| Crystal | Space group | Theory | Result |
|---|---|---|---|
| GaTeSe2 | P1 | r²SCAN+rVV10 | 24 component of the elastic stiffness tensor in Voigt notation -3.8 GPa; 25 component of the elastic stiffness tensor in Voigt notation -2.0 GPa; 26 component of the elastic stiffness tensor in Voigt notation 2.0 GPa; 34 component of the elastic stiffness tensor in Voigt notation -2.8 GPa; 35 component of the elastic stiffness tensor in Voigt notation -1.4 GPa; 36 component of the elastic stiffness tensor in Voigt notation 5.4 GPa |
| cubic Sc<sub>4</sub>Co<sub>7</sub>Ge<sub>6</sub> | #229 | r2SCAN | 11 component of the elastic stiffness tensor in Voigt notation 271 GPa; 12 component of the elastic stiffness tensor in Voigt notation 79.3 GPa; 44 component of the elastic stiffness tensor in Voigt notation 105 GPa |